additional H atom in a-Cu60Zr40, in one cell, at the highest saddle of the easiest endless path, with nearby atoms Cu 1.62, Zr 1.97, Zr 1.98, Zr 2.46 Å away by r2SCAN (remark: a learned potential made the glass) -> lowest of three H normal-mode frequencies (imaginary), host fixed 671 cm^-1, frozen-host H vibrational frequency ν_2 (second of three in ascending order) 1375 cm^-1, H vib. freq. (highest of 3, fixed host) 1586 cm^-1